Compound & Space group & Theory & Remark & Total-energy difference E − E_Ia-3 [meV/atom] \\
\hline
Gd2S3-type Y$_2$O$_3$ & Pnma & TPSS & doubtful: it includes the strain energy of another functional's geometry & 89.63 \\